Computed values

| Crystal | Space group | Case | Functional | Density of states within about 0.4 eV of the Fermi level [states/eV per atom] |
|---|---|---|---|---|
| GaAl2WTiHf | P2/m, no. 10 | m/n superlattice, m = 2, n = 2 | rSCAN | 0.596 |